With PBEsol on r2SCAN geometries, we obtain for an extra K atom in amorphous Ta36Si14N50 (relaxed from the largest voids, mean over sites) (remark: the same calculation in r2SCAN missed its lab check; a learned potential made the glass; the glass settled further at some sites; an estimate, as the glass settled further at some sites; single hops understate the barrier to diffusion) a solution energy at the saddle point of the lowest-barrier hop, relative to bulk K of 3.25 eV.
Calculations on a Ga atom (with a share of the trapped electrons; neighbours O at 1.85, 1.86 and 1.90 Å; nearest metal In at 2.60 Å; 3.16 Å from the defect) at interstitial H (charge -1; as a hydroxyl; nearest metals Ga at 2.6 Å, In at 2.7 Å, Ga at 2.8 Å, Ga at 2.9 Å and Ga at 3.2 Å) in amorphous In-Ga oxide (In:Ga = 1:5) with r²SCAN (remark: a learned potential made the glass; metals trap two of the electrons, and in HSE06 such forms are almost never as stable as charge +1; includes a lasting rearrangement of the glass) yield a Δns in the atomic sphere relative to the same atom without the defect of 0.08.
Calculations on a Ga atom (bonded to 4 O; 2.84 Å from the defect) at interstitial H (charge +1; as a hydroxyl; nearest metals Ga at 2.5 Å, In at 2.5 Å, Ga at 2.8 Å, Zn at 2.9 Å and In at 2.9 Å) in amorphous In-Ga-Zn oxide (In:Ga:Zn = 2:1:3) with r²SCAN (remark: not checked against measurements; a learned potential made the glass; without the cell's charged background, about 0.2 eV higher per unit of positive charge; with the core hole its sign may differ) yield a Ga 1s binding energy shift without final-state effects, relative to the Ga average in the defect-free film of 0.17 eV and an initial-state Ga 1s core-level shift (CLS) from the same atom's binding energy in the pristine structure of 0.13 eV.
With rev-vdW-DF2//r2SCAN+rVV10, we obtain for the reaction GeH3SiH3(g) → GeH3* + SiH3* (dissociative adsorption) at neighbouring atoms of two dimers in one row (bare Si and bare Si) on otherwise H-covered Si(001)-2×1 (2.36 nm² cell) (remark: r2SCAN+rVV10 missed its lab check on barriers) an energy barrier measured from the adsorbed state of 0.27 eV, a ΔETS with reactants at infinite separation as reference of -0.36 eV and an Ea,overall (largest energy increase from any state to a later one) of 0.27 eV.
Calculations on a Si atom (bonded to 3 O at 1.60 to 1.63 Å and 1 Si at 2.38 Å; 1.4 Å from the defect's centre; 4.9 Å into the amorphous SiO2 from the interface) at an O vacancy (charge 0; 5.7 Å into the amorphous SiO2 from the interface) in a stack of orthorhombic Hf0.5Zr0.5O2(100) on amorphous SiO2 with HSE06 (remark: one small model of the interface; the alloy is an ordered stand-in) yield an IAO partial charge on Si in the ground state of 1.38 e.
Calculations on the reaction in which H₂O₂ in water oxidizes the silicon–germanium bond of the SiGe model cluster SiH₂(GeH₃)-GeH₃ (2 extra explicit H2O, [etchant] = 1 M, multistep oxidation pathway) with B3LYP-D4/C-PCM (remark: this method missed its lab check; ωB97M-V's barriers for Ge and SiGe are far above those from measured etch rates) yield a ΔG at 25 °C from the lower to the upper of the two points defining the ωB97M-V barrier of 123.6 kJ/mol.
Calculations on a C atom (in C10H9Ni; bonded to H, 2 C and Ni; one of 4 alike) of reacted NiCp2 (split into C10H9Ni (on Mo) and H (on Mo)) on uncovered (110) face of molybdenum (coverage = 0.89/nm2) with r2SCAN ΔSCF on r2SCAN+rVV10 geometries (remark: not checked against measurements; other products may be lower) yield a XPS chemical shift of C 1s vs. C bonded to 4 H in CH₄(g) (adsorbate-free surface work function added) of -2.11 eV, a carbon 1s chemical shift (initial-state part, relative to carbon bonded to 4 H in CH₄ vapour, after adding the work function of the surface without adsorbates) of 2.09 eV and a final-state (FS) term of the C 1s CLS (ref. C bound to 4 H in CH₄ gas, adsorbate-free surface WF added) of -4.20 eV.
Calculations on Ge diffusing by the vacancy mechanism in ZrN (space group Fm3̄m, No. 225) (at a N lattice site with a paired N vacancy, rich limits bounded by the pure elements or by spontaneously forming vacancies, no competing compounds included) with RPBE on r2SCAN geometries (remark: the same calculation in r2SCAN missed its lab check; diffusion in real samples may be far faster) yield a diffusion activation energy at the equilibrium vacancy concentration under Zr-rich conditions of 3.06 eV and a diffusion activation energy at the equilibrium vacancy concentration under N-rich conditions of 5.03 eV.
With r2SCAN with HSE06 band edges, we obtain for an interstitial K atom in zincblende GaP (chemical potentials referenced to the elemental phases) (remark: a lower state may be missing; not checked against measurements) a midgap formation energy of 3.66 eV and a favored charge state for the Fermi level at the gap center of 1 e.
With r2SCAN-D4/SMD//B3LYP-D4, we obtain for the aqueous cleavage of the Ge-Ge bond of Ge(OGeH3)(GeH3)2-GeH3 (a cluster model of germanium under its native oxide) by HF (1 M etchant, +3 explicit H2O, direct reaction, no adduct formed) (remark: this method missed its lab check) a complexation free energy at 25 °C (reactant complex minus separated reactants) of 16.4 kJ/mol, a ΔG‡ relative to separated reactants at 25 °C (TS1: Ge–F forming, Ge–Ge breaking, H transfer) of 135.5 kJ/mol, a Gibbs free energy of the intermediate (bond cleaved, new group on the central atom) relative to the separated reactants at 25 °C of 118.9 kJ/mol and a relative Gibbs energy of the post-reaction complex (25 °C, separated reactants as zero) of 14.0 kJ/mol.
With HSE06 on r2SCAN geometries, we obtain for a Zn atom (bonded to 4 O; 3.93 Å from the defect) at an O vacancy (charge 0; the missing O was bonded to 2 Ga and 1 Zn; nearest metals Ga at 1.4 Å, Ga at 1.7 Å, Zn at 2.3 Å, Ga at 3.1 Å and Ga at 3.1 Å) in amorphous gallium zinc oxide with an atomic Ga:Zn ratio of 2:1 (remark: such values missed their lab check; a learned potential made the glass) an electric quadrupole interaction constant C_Q(⁶⁷Zn) of 21.2 MHz.
With r²SCAN, we obtain for an O atom (bonded to 2 In and 2 Ga; 3.03 Å from the defect) at an O vacancy (charge +2; the missing O was bonded to 2 Ga; nearest metals Ga at 1.9 Å, Ga at 2.7 Å, Ga at 2.8 Å, In at 2.8 Å and Ga at 3.1 Å) in amorphous In-Ga oxide (In:Ga = 1:2) (remark: not checked against measurements; a learned potential made the glass; without the cell's charged background, about 0.2 eV higher per unit of positive charge; with the core hole its sign may differ) an O 1s binding energy shift without final-state effects, relative to the O average in the defect-free film of 0.21 eV and an initial-state O 1s core-level shift (CLS) from the same atom's binding energy in the pristine structure of 0.09 eV.
Calculations on a vacuum-separated ZrO₂ (100) slab containing 6 cation planes and constructed from the antipolar orthorhombic structure (space group Pbca) (H₂O adsorbed on both surfaces at 4 per 27 Å² each, indexed to lattice parameters 10.1, 5.3 and 5.1 Å) with LDA on r2SCAN+rVV10 geometries (remark: the same calculation in r2SCAN+rVV10 missed its lab check; the bare film is only metastable) yield an E_ads per H₂O on the clean slab (negative if exothermic) of -1.551 eV.
With HISS, we obtain for Ga vacancy (V_Ga) near the heterojunction of pseudomorphic Al₀.₂₅Ga₀.₇₅N with GaN(0001) (4.2 Å into the Al0.25Ga0.75N from interface 1, the Ga face, (0001), of GaN against Al0.25Ga0.75N) (remark: one site in one model; a metastable level in HSE06; the defect moves or rebonds away from this site; a broken-symmetry spin state; the same calculation in HSE06 missed its lab check) a +2/+1 CTL relative to the GaN VBM of 0.39 eV.
Calculations on an F atom (in F2Si; bonded to Si; one of 2 alike) of reacted SiF2 (turned into CH3F2Si (with CH3 from the slab, on Si)) on (101)-oriented α-cristobalite SiO₂ with surface concentrations of 2.4 × 10¹⁴ OSi(CH3)3/cm² and 2.4 × 10¹⁴ OH/cm² (coverage = 0.61/nm2) with r2SCAN on r2SCAN+rVV10 geometries (remark: one of several forms of this termination; other products may be lower) yield an initial-state Bader charge of F (no core hole) of -0.85 e, a final-state Bader charge of F, including the core-hole charge of -0.02 e, a number of electrons gained by the adsorbate on core-hole formation from Bader analysis, which overestimates the charge transfer of 0.47 and a range (max − min) of F 1s shifts over like atoms in the initial-state approximation of 0.21 eV.
With r²SCAN, we obtain for Fe on La's site in hexagonal La2O3 (space group P-3m1) (net spin 7 μB at charge +2 and 6 μB at charge +1) (remark: the spin is unsure) a ΔQ (+2/+1) of 5.67 amu^½ Å and a peak atomic displacement for the +2/+1 charge-state pair of 0.75 Å.
With LDA, we obtain for the polar Pca2₁ phase of ZrO₂ with 6.25 cat.% La and Cl on 3.12% of anion sites (fully relaxed, one Zr₃₀La₂O₆₂Cl₂ special quasirandom structure (SQS), single-domain, x_1 along the long axis and x_3 along P, with P referenced to fluorite) (remark: not checked against measurements) a piezoelectric coefficient e33 of -2.05 C m⁻², a piezoelectric coefficient e31 of -1.33 C m⁻², a piezoelectric coefficient e32 of -1.78 C m⁻², a piezoelectric coefficient e15 of -0.18 C m⁻² and a piezoelectric coefficient e24 of 0.68 C m⁻².
Calculations on the gas-phase reaction In(allyl)Me2 → InMe2 + allyl with a collision-limit estimate on CCSD(T)//PBE0-D3(BJ) (remark: not checked against measurements; the program warned about an electronic state) yield an upper bound on log10(k∞/s⁻¹) at 300 °C of -0.4.
With r²SCAN, we obtain for a Ni-on-B substitution in cubic BAs (lowest-energy structure taken separately for each charge) (remark: not checked against measurements) a relaxation volume in charge state -1 with the Fermi level at the valence band maximum of 10.2 Å3, a relaxation volume in charge state -1 with the Fermi level at the conduction band minimum of 11.3 Å3, a lower bound over defect orientations of the formation energy change per unit tensile biaxial strain in the (001) plane, charge -1, Fermi level at VBM of -177 meV/%, a maximum dE_f/dε over defect orientations for biaxial tensile strain in the (001) plane, q = -1, EF at the VBM of -118 meV/%, a strain derivative of the defect formation energy for uniaxial stress along [110] (tensile strain positive), charge state -1, EF at the VBM, minimum over defect orientations of -134 meV/% and a maximum strain derivative of the defect formation energy over orientations, uniaxial tension along [110], charge state -1, Fermi level at the VBM of -40 meV/%.
Calculations on N interstitial near the amorphous Al₂O₃/amorphous InGa₃Zn₂O₈ interface (0.7 Å into the amorphous InGa3Zn2O8 from interface 2, bonded to 1 In + 2 O at charge +3, bonded to 1 Ga + 1 O + 2 Zn at charge -1) with TASK (remark: one site in one model; includes a wider rearrangement of the stack; the same calculation in HSE06 missed its lab check) yield an effective U for charge state +1 of 0.61 eV and an effective U for charge state 0 of 0.59 eV.
With LDA, we obtain for ferroelectric orthorhombic (Pca2_1) Hf₀.₅Zr₀.₅O₂ with 3.12% uncompensated oxygen vacancies (per O site) ((111) film with εxx = εyy = +2% in the film plane, one Hf₁₆Zr₁₆O₆₂ SQS supercell, all polar units switched together via the tetragonal phase) (remark: not checked against measurements; the tetragonal structure is distorted) a ferroelectric switching energy barrier of 54.0 meV per formula unit, an energy of the switched state relative to the initial state, with the dopant sites unchanged of -3.3 meV per formula unit and a ½ΔP on switching, c-axis component of 53.8 μC cm⁻².
Calculations on a C atom (bonded to 2 H, C and Ga; C-C 1.52 Å, C-Ga 2.00 Å) of intact adsorbed GaEt3 on uncovered (0001) face of cobalt (coverage = 1.19/nm2) with r2SCAN ΔSCF on r2SCAN+rVV10 geometries (remark: not checked against measurements; at best metastable, as a reacted form is lower) yield a core-level C 1s binding-energy shift (relative to C bonded to 2 H, C and Ga in gaseous GaEt3, after adding the adsorbate-free surface's work function) of -1.25 eV, an initial-state part of the C 1s shift (relative to C bonded to 2 H, C and Ga in gaseous GaEt3, after adding the adsorbate-free surface's work function) of 0.89 eV and a final-state (screening) part of the C 1s shift (relative to C bonded to 2 H, C and Ga in gaseous GaEt3, after adding the adsorbate-free surface's work function) of -2.14 eV.
Calculations on S on O's site next to Si on Hf's site in monoclinic HfO2 (space group P21/c) (charge -1, spin 1/2, on the O site with 4 Hf at a mean 2.20 Å, about C1 symmetry, nucleus: O with 1 Si at 1.66 Å and 2 Hf at 2.10 to 2.19 Å, 1.66 Å from the atom with the most spin) with DD-PBE0 on HSE06 geometries (remark: this charge is never the stable one) yield a ¹⁷O Fermi contact term of -49.9 MHz, an axial component of the ¹⁷O hyperfine tensor, (A∥ − A_iso)/2 of -4.44 MHz, a CQ(¹⁷O) of -3.19 MHz and a Voronoi atomic spin population ρ of 0.034 electrons.
Calculations on the reaction Ni(tmeda)Cl* + Al(CH3)3Cl* → Ni(tmeda)(CH3)Cl* + Al(CH3)2Cl* on Al-terminated Ni2Al3(10-11) (tmeda: tetramethylethylenediamine) with harmonic transition-state theory on optB88-vdW//rev-vdW-DF2 (remark: the same calculation in rev-vdW-DF2 missed its lab check on barriers) yield a lg(kf/s⁻¹) at 200 °C, site-normalised, unit coverages of 1.3, a lg(kf/s⁻¹) at 300 °C, site-normalised, unit coverages of 3.2 and a lg(kf/s⁻¹) at 400 °C, site-normalised, unit coverages of 4.6.